Computed values

When S migration by the interstitial mechanism in wurtzite BeO [P63mc] (path: the lowest for long-range travel along one line, charge +2) is calculated with r²SCAN (remark: a rival form or path lies close; not checked against measurements), the lowest principal value of the migration dipole tensor, P_saddle − ⟨P_ground⟩ with the ground state averaged over its orientations (positive when it dilates the lattice) is -5.3 eV, the intermediate principal value of the saddle-point elastic dipole tensor relative to the orientation-averaged ground state (positive = expansive) is 3.0 eV and the largest principal value of the saddle-point elastic dipole tensor relative to the orientationally averaged ground-state dipole tensor (positive for lattice expansion) is 9.4 eV.

We ran r2SCAN on HSE06 geometries on the complex formed by Sr incorporated on the Hf sublattice and Ta incorporated on the Hf sublattice (SrHf–TaHf) in m-HfO2 (charge 0, spin 1/2, about C1 symmetry) and found that its total hafnium spin population is -0.03 electrons, its total oxygen spin population is 1.01 electrons, its total strontium spin population is 0.02 electrons and its total tantalum spin population is 0.00 electrons.

When the ligand transfer F* + Ga(CH3)3 → CH3* + GaF(CH3)2, which hands CH3 to a top Zr atom (originally bonded to 6 F) on β-ZrF4 (100) facet (1.54 nm² cell) is calculated with rev-vdW-DF2//r2SCAN+rVV10 (remark: r2SCAN+rVV10 missed its lab check on barriers; a higher saddle may lie on the way; a lower path may exist), the reaction barrier with respect to the adsorbed reactant is 0.17 eV, the TS energy relative to separated reactants is -0.48 eV and the reverse activation barrier relative to the adsorbed products is 0.17 eV.

We ran rev-vdW-DF2 on r2SCAN+rVV10 geometries on Cd/1T-TiS2 monolayer with one upper-face S monovacancy (one Cd atom, no substrate) (remark: the same calculation in r2SCAN+rVV10 missed its lab check) and found that its binding energy at the most stable site, relative to the free atom (positive = bound) is 0.90 eV, its energy at the penetration transition state, referenced to the free atom is 1.32 eV, its energy of the most strongly bound site measured from the adatom state on the pristine sheet is -0.59 eV and its energy at the through-sheet saddle point with respect to an adatom on the defect-free sheet is 1.63 eV.